Computed values

With PBE+U, we obtain for Mn3VTaO9 (P2_1) a cell volume per atom of 11 Å3/atom.
Calculations on bcc Mo with DFT (PBEsol) yield a bulk modulus B of 281 GPa. Experiment gives it a bulk modulus of 261.2 GPa (bcc, polycrystal, 298 K).
Calculations on AlLaFe2O6 (R3) with DFT (PBE) yield a highest spin magnetic moment among all atomic sites of 3.427 μ_B.
With SevenNet-0 (machine-learned potential), we obtain for CuAlTe2 (P3m1) a cell volume per atom of 28 Å3/atom.
Calculations on Cd2CrO4 (Fmmm) with DFT (PBEsol) (remark: not the ground state; doubtful) yield a near-Fermi-level density of states (DOS, window half-width ≈ 0.4 eV) of 0.406 states/eV per atom.
With PBE+D3(BJ), we obtain for LiCH3O3 (Pna2_1) a cell volume per atom of 10 Å3/atom.
With HSE06+D3(BJ), we obtain for α-CsPbI3 a calculated band gap E_g of 2.0 eV.
Calculations on ordered Sn0.25Si0.25Ge0.5 (P3m1) (P3m1 atomic arrangement with 25% mixed pairs) with GFN1-xTB (tight binding) yield a ΔE relative to the P31m configuration of 29.26 meV/atom.